r²SCAN gives NiRhS4 [P2_1/c] a principal component of the electric field gradient at the nickel site of -5.03 ×10²¹ V/m², an asymmetry parameter of the electric field gradient at Ni of 0.38, a Ni NQCC (absolute value) of 19.7 MHz, a highest ν_NQR(Ni) of 10.1 MHz, a principal component of the electric field gradient at the rhodium site of -3.01 ×10²¹ V/m² and an asymmetry parameter of the electric field gradient at Rh of 0.58.

r²SCAN gives Ag2CdF6Pb [P2_1/c] a principal component of the electric field gradient at the silver site of -5.58 ×10²¹ V/m², an asymmetry parameter of the electric field gradient at Ag of 0.40, a principal component of the electric field gradient at the lead site of 7.16 ×10²¹ V/m², an asymmetry parameter of the electric field gradient at Pb of 0.15, a principal component of the electric field gradient at the cadmium site of 3.54 ×10²¹ V/m² and an asymmetry parameter of the electric field gradient at Cd of 0.18.

r²SCAN predicts that Ge3Hf3Ni [C2/m] has a principal component of the electric field gradient at the nickel site of 1.75 ×10²¹ V/m², an asymmetry parameter of the electric field gradient at Ni of 0.84, a Ni NQCC (absolute value) of 6.85 MHz and a highest ν_NQR(Ni) of 3.80 MHz.

r²SCAN predicts that RhSc2Y2 [C2/c] has a principal component of the electric field gradient at the rhodium site of 9.21 ×10²¹ V/m² and an asymmetry parameter of the electric field gradient at Rh of 0.47.

r²SCAN predicts that AlCuLa2 [P2_1/m] has a principal component of the electric field gradient at the copper site of 7.27 ×10²¹ V/m², an asymmetry parameter of the electric field gradient at Cu of 0.45, a Cu NQCC (absolute value) of 38.7 MHz, a highest ν_NQR(Cu) of 20.0 MHz, a principal component of the electric field gradient at the aluminum site of -1.52 ×10²¹ V/m² and an asymmetry parameter of the electric field gradient at Al of 0.46.

r²SCAN gives Au2ZnIn2 [Pmmn] a principal component of the electric field gradient at the zinc site of 2.30 ×10²¹ V/m², an asymmetry parameter of the electric field gradient at Zn of 0.98, a Zn NQCC (absolute value) of 6.78 MHz and a highest ν_NQR(Zn) of 1.80 MHz.

r²SCAN gives AlO5Ra3 [I4/mcm] a principal component of the electric field gradient at the aluminum site of -1.15 ×10²¹ V/m², an asymmetry parameter of the electric field gradient at Al of 0.00, an Al NQCC (absolute value) of 4.06 MHz and a highest ν_NQR(Al) of 1.22 MHz.

r²SCAN gives B8Ge2H2K4O19 [C2/c] a principal component of the electric field gradient at the germanium site of -6.50 ×10²¹ V/m², an asymmetry parameter of the electric field gradient at Ge of 0.67, a Ge NQCC (absolute value) of 30.8 MHz, a highest ν_NQR(Ge) of 4.94 MHz, a principal component of the electric field gradient at the hydrogen site of 3.70 ×10²¹ V/m² and an asymmetry parameter of the electric field gradient at H of 0.06.

r²SCAN+rVV10 gives Cl2GeSe [Pnna] a principal component of the electric field gradient at the germanium site of -3.94 ×10²¹ V/m², an asymmetry parameter of the electric field gradient at Ge of 0.77, a Ge NQCC (absolute value) of 18.7 MHz, a highest ν_NQR(Ge) of 2.96 MHz, a principal component of the electric field gradient at the selenium site of -48.6 ×10²¹ V/m² and an asymmetry parameter of the electric field gradient at Se of 0.31.

r²SCAN+U gives As2KNpO8 [C2/m] a principal component of the electric field gradient at the potassium site of -2.00 ×10²¹ V/m², an asymmetry parameter of the electric field gradient at K of 0.07, a K NQCC (absolute value) of 2.91 MHz, a highest ν_NQR(K) of 1.46 MHz, a principal component of the electric field gradient at the arsenic site of -13.2 ×10²¹ V/m² and an asymmetry parameter of the electric field gradient at As of 0.62.

r²SCAN predicts that Y2CuGe4 [Amm2] has a principal component of the electric field gradient at the copper site of 0.39 ×10²¹ V/m², an asymmetry parameter of the electric field gradient at Cu of 0.06, a Cu NQCC (absolute value) of 2.05 MHz and a highest ν_NQR(Cu) of 1.03 MHz.

r²SCAN+rVV10 gives C8H10FN3O5 [P2_1] a principal component of the electric field gradient at the fluorine site of 28.2 ×10²¹ V/m² and an asymmetry parameter of the electric field gradient at F of 0.02.

r²SCAN predicts that GeTa5 [Cmmm] has a principal component of the electric field gradient at the germanium site of 1.58 ×10²¹ V/m², an asymmetry parameter of the electric field gradient at Ge of 0.98, a Ge NQCC (absolute value) of 7.47 MHz and a highest ν_NQR(Ge) of 1.14 MHz.

r²SCAN predicts that PdSi2Sr2 [C2/m] has a principal component of the electric field gradient at the palladium site of 14.1 ×10²¹ V/m², an asymmetry parameter of the electric field gradient at Pd of 0.03, a Pd NQCC (absolute value) of 226 MHz and a highest ν_NQR(Pd) of 67.7 MHz.

r²SCAN predicts that WMoFeB2 [Imm2] has a principal component of the electric field gradient at the iron site of 2.40 ×10²¹ V/m², an asymmetry parameter of the electric field gradient at Fe of 0.42, a principal component of the electric field gradient at the boron site of -0.32 ×10²¹ V/m², an asymmetry parameter of the electric field gradient at B of 0.63, a B NQCC (absolute value) of 0.315 MHz and a highest ν_NQR(B) of 0.168 MHz.

r²SCAN predicts that Co4ScSi2 [P4_2/mnm] has a principal component of the electric field gradient at the scandium site of 1.61 ×10²¹ V/m², an asymmetry parameter of the electric field gradient at Sc of 0.09, a Sc NQCC (absolute value) of 8.55 MHz, a highest ν_NQR(Sc) of 1.83 MHz, a principal component of the electric field gradient at the cobalt site of 1.45 ×10²¹ V/m² and an asymmetry parameter of the electric field gradient at Co of 0.32.